Calculations on orthorhombic La₂Pd₄Sn₃ [Cmce] with r2SCAN meta-GGA yield a nearest neighbours (Pd–Sn) of 2.71 Å and a nearest neighbours (La–Pd) of 2.97 Å.

Calculations on β-lithium arsenate with HSE06 hybrid DFT yield a calculated band gap of 6.51 eV.

Calculations on tetragonal MgZn₂Al [P4/mmm] with r2SCAN meta-GGA yield a mean Bader basin volume (Mg) of 5.8 Å³, a mean Bader basin volume (Zn) of 20.4 Å³ and a mean Bader basin volume (Al) of 18.3 Å³.

Calculations on tetragonal Sr₂CaMg₂ [P4/mbm] with r2SCAN meta-GGA yield a width of hyperbolic range of 0.00 eV and a mean interband ε2 from 800 to 2500 nm of 24.

With r2SCAN shifted to the HSE06 gap, we obtain for spinel MnSc₂S₄ a direct absorption at 589 nm of 0.00 per μm and an efficiency of an ideal solar cell 0.5 μm thick by direct absorption of 8.5 %.

Calculations on orthorhombic La₃MgZn [Cmcm] with r2SCAN meta-GGA yield a plasma frequency of 2.46 eV, a rms Fermi velocity of 3.08 ×10⁵ m/s, a resistivity times mean free path of 26.8 ×10⁻¹⁶ Ω m², a lowest plasma frequency of 0.79 eV, a highest plasma frequency of 2.97 eV and a resistivity times mean free path along best axis of 18.7 ×10⁻¹⁶ Ω m².

Calculations on orthorhombic Zr₃O₃N₂ [Cmc2₁] with HSE06 hybrid DFT yield a calculated least direct gap of 4.16 eV and a calculated band gap with spin-orbit coupling of 4.08 eV.

With r2SCAN meta-GGA, we obtain for rhombohedral Sc₃NbNi₈ [R3m] a resistivity times mean free path along worst axis of 25.8 ×10⁻¹⁶ Ω m².